Simulation summary

V2Al3 (C2/m), Ge substituting for Al (14-fold site), 11.1% Ge
functional: DFT-LDA
remark: doubtful: the average over energy may be far from the value at the Fermi level itself, and can even change the other way
N(E) within ~0.4 eV of E_F: 0.514 states/eV per atom

Hf3ZrS4Te4 (Pm)
functional: mBEEF
N(E) within ~0.4 eV of E_F: 0.146 states/eV per atom

Ba2IrCuO6 (I4/m), neutral H interstitial, 30-atom cell
functional: GGA-PBEsol
remark: not the ground state
N(E) within ~0.4 eV of E_F: 0.523 states/eV per atom
electron spin polarization in an energy window around E_F: 15.69 %
net μ_spin per cell: 9.234 Bohr magnetons
largest local magnetic moment (spin contribution): 1.108 Bohr magnetons

Ba3ZrRu2O9 (P63/mmc), Bi substituting for Ru (BiRu), on 1 of 4 sublattice sites
functional: GGA-PBEsol
N(E) within ~0.4 eV of E_F: 0.445 states/eV per atom

Sr2Pt3AgAl4 (P-4m2)
functional: GGA-PBEsol
N(E) within ~0.4 eV of E_F: 0.545 states/eV per atom

Ag3Au5Sn (Imm2)
functional: r²SCAN
N(E) within ~0.4 eV of E_F: 0.262 states/eV per atom
energy of mixing ΔE_mix (reference states: Ag8Sn and Au8Sn, both in space group I4/mmm): -58.87 meV per atom

ZrPtGa (P63/mmc), neutral Zr-on-Pt antisite, 36-atom cell
functional: r²SCAN
N(E) within ~0.4 eV of E_F: 0.552 states/eV per atom

La3In4Ge (I4/mcm), Si substituting for Ge (SiGe), on 1 of 4 sublattice sites
functional: HSE
N(E) within ~0.4 eV of E_F: 0.506 states/eV per atom

Hf2AgPdCu2 (I4/mmm)
functional: GGA-PBEsol
N(E) within ~0.4 eV of E_F: 0.394 states/eV per atom
modulus of rigidity (Hill average): 55.19 GPa
Young's modulus (Voigt–Reuss–Hill average): 148.2 GPa
highest Γ-point phonon frequency of the simulation cell: 197.8 cm-1
energy of mixing ΔE_mix (reference states: HfPdCu and HfAgCu, both in space group P4/mmm): -19.81 meV per atom
VRH Poisson's ratio: 0.343

Ge2C (P21), neutral vacant Ge site (VGe) (next to 2 C), supercell of 24 atoms
functional: r²SCAN
N(E) within ~0.4 eV of E_F: 0.188 states/eV per atom

G-phase MnAl12, Ag substituting for Mn (AgMn), on 1 of 4 sublattice sites
functional: HSE
N(E) within ~0.4 eV of E_F: 0.263 states/eV per atom

CaPd2Zn2 (P4/mbm), Ag substituting for Pd (AgPd), on 1 of 12 sublattice sites
functional: HSE
N(E) within ~0.4 eV of E_F: 0.293 states/eV per atom

ordered Hf0.5Zr0.5Ga3 (P4/mmm)
functional: TM
N(E) within ~0.4 eV of E_F: 0.399 states/eV per atom

Pd5Zn2Si (Pbam)
functional: HSE12s
N(E) within ~0.4 eV of E_F: 0.217 states/eV per atom

Sn3Si4C3 (P1), neutral O interstitial defect (O_{i}), supercell of 30 atoms
functional: SG4
N(E) within ~0.4 eV of E_F: 0.174 states/eV per atom

HfAgZn14 (Amm2)
functional: r²SCAN
N(E) within ~0.4 eV of E_F: 0.281 states/eV per atom